{"formula": "Os(0001)/Ti-ended tetragonal perovskite-type PbTiO3(100)", "xc": "r2SCAN+rVV10", "remark": "this method failed a lab check: a work of adhesion's change between two substrates", "work of separation [J/m²]": 1.92, "adhesion energy Wad (capped at twice the metal's surface energy) [J/m²]": 1.92, "Young–Dupré contact angle [°]": 118}